First-principles data

Task: estimate the DFT (r2SCAN) result for ZrGe3 [Cmcm].
Answer: Bader volume averaged over Zr sites 14.6 Å3 and Bader volume averaged over Ge sites 19.6 Å3

Q: What does DFT (r2SCAN) give for Ba3YbRuIrO9 [P6_3mc]?
A: The Bader volume averaged over Ba sites is 22.5 Å3, the Bader volume averaged over Yb sites is 11.6 Å3, the Bader volume averaged over Ru sites is 9.7 Å3, the Bader volume averaged over Ir sites is 11.4 Å3 and the Bader volume averaged over O sites is 12.8 Å3.

Q: What does DFT (r2SCAN) give for Mn2Au5 [C2/m]?
A: The Bader volume averaged over Mn sites is 11.2 Å3 and the Bader volume averaged over Au sites is 19.1 Å3.

Q: What does r²SCAN+rVV10 give for C8H16N2O2 [P21/c]?
A: The Bader volume averaged over C sites is 8.3 Å3, the Bader volume averaged over H sites is 6.5 Å3, the Bader volume averaged over O sites is 16.1 Å3 and the Bader volume averaged over N sites is 13.3 Å3.

Task: estimate the DFT (r2SCAN) result for CrFe2CoP2 (chromium iron cobalt phosphide) [Pmc2_1].
Answer: Bader volume averaged over Cr sites 9.7 Å3, Bader volume averaged over Fe sites 10.1 Å3, Bader volume averaged over Co sites 10.2 Å3 and Bader volume averaged over P sites 14.0 Å3

Task: estimate the r²SCAN+rVV10 result for Cs2LiInAs2 (cesium lithium indium arsenide) [Ibam].
Answer: Bader volume averaged over Cs sites 38.5 Å3, Bader volume averaged over Li sites 4.2 Å3, Bader volume averaged over In sites 21.5 Å3 and Bader volume averaged over As sites 40.6 Å3

Task: estimate the r²SCAN+U+rVV10 result for CrICl2 [C2/m].
Answer: Bader volume averaged over Cr sites 9.9 Å3, Bader volume averaged over I sites 40.6 Å3 and Bader volume averaged over Cl sites 27.6 Å3

Task: estimate the DFT (r2SCAN) result for NaCuF4 [P21/c].
Answer: Bader volume averaged over Na sites 8.3 Å3, Bader volume averaged over Cu sites 8.3 Å3 and Bader volume averaged over F sites 14.2 Å3